First-principles data

When Nb2C (space group R-3m) is calculated with DFT (r2SCAN), the mass per unit volume is 7.70 g/cm^3, the crystal binding energy relative to isolated atoms is 7.30 eV atom⁻¹ and the total density of states (TDOS) at EF is 0.688 per eV per atom. Experimentally, Nb2C (hexagonal) has a density of 7.8 g/cm³ (298 K). Experimentally, Nb2C (hexagonal, P63/mmc) has a cohesive energy of 8.1 eV per atom (atomization energy from thermochemical data at 298 K).
We ran r²SCAN+rVV10 on Cu4Hf3S8 (space group P4332) and found that its mass per unit volume is 6.01 g/cm^3, its E_hull (compound itself excluded from the hull) is 18 meV/atom and its crystal binding energy relative to isolated atoms is 5.24 eV atom⁻¹.
We ran r²SCAN+rVV10 on KVN2 (space group Cmce) and found that its mass per unit volume is 2.93 g/cm^3, its E_hull (compound itself excluded from the hull) is 30 meV/atom and its crystal binding energy relative to isolated atoms is 4.82 eV atom⁻¹.
We ran r²SCAN+rVV10 on Cs2MgSnS4 (space group C2) and found that its mass per unit volume is 3.41 g/cm^3, its E_hull (compound itself excluded from the hull) is 31 meV/atom and its crystal binding energy relative to isolated atoms is 3.66 eV atom⁻¹.
When NiAs-type MgTe (space group P63/mmc) is calculated with DFT (r2SCAN), the mass per unit volume is 4.79 g/cm^3, the E_hull (compound itself excluded from the hull) is 58 meV/atom and the crystal binding energy relative to isolated atoms is 2.99 eV atom⁻¹. Experiment gives MgTe (hexagonal, P63mc) a density of 3.86 g/cm³. Experiment gives MgTe (phase not stated) a cohesive energy of 132 kcal/mol (four-coordinate structure).
We ran DFT (r2SCAN) on CuVMo3S8 (space group Pnma) and found that its mass per unit volume is 4.74 g/cm^3 and its crystal binding energy relative to isolated atoms is 4.70 eV atom⁻¹.
We ran r²SCAN+U on Cr4Sb2O9 (space group C2/c) and found that its mass per unit volume is 5.50 g/cm^3 and its E_hull (compound itself excluded from the hull) is 36 meV/atom.
When InAlP2 (space group Pmc21) is calculated with r²SCAN+rVV10, the mass per unit volume is 3.71 g/cm^3, the E_hull (compound itself excluded from the hull) is 11 meV/atom and the crystal binding energy relative to isolated atoms is 3.90 eV atom⁻¹.
We ran DFT (r2SCAN) on CaPt2Al (space group Cmcm) and found that its mass per unit volume is 10.37 g/cm^3, its E_hull (compound itself excluded from the hull) is 148 meV/atom, its crystal binding energy relative to isolated atoms is 5.24 eV atom⁻¹ and its total density of states (TDOS) at EF is 0.35 per eV per atom.
We ran DFT (r2SCAN) on LuCuO2 (space group R-3m) and found that its mass per unit volume is 7.69 g/cm^3, its E_hull (compound itself excluded from the hull) is 31 meV/atom and its crystal binding energy relative to isolated atoms is 6.01 eV atom⁻¹.
We ran DFT (r2SCAN) on KNa11BiNb3O16 (space group C2) and found that its mass per unit volume is 4.20 g/cm^3, its E_hull (compound itself excluded from the hull) is 17 meV/atom and its crystal binding energy relative to isolated atoms is 4.68 eV atom⁻¹.
When Ti47RuBeGe47 (space group Pm) is calculated with DFT (r2SCAN), the mass per unit volume is 6.30 g/cm^3, the E_hull (compound itself excluded from the hull) is 56 meV/atom, the crystal binding energy relative to isolated atoms is 4.90 eV atom⁻¹ and the total density of states (TDOS) at EF is 0.31 per eV per atom.